With r²SCAN, we obtain for sodium diffusing by the vacancy mechanism in tantalum metal [Im-3m] (substitutional on the Ta site, paired with V_Ta) a Bader charge of Na (at the transition state) of 0.71 e, a magnetic moment of Na (at the transition state) of 0.0 μB, a relaxation volume (at the transition state) of -3.8 Å³ and a shortest Na-Ta distance (at the transition state) of 2.89 Å.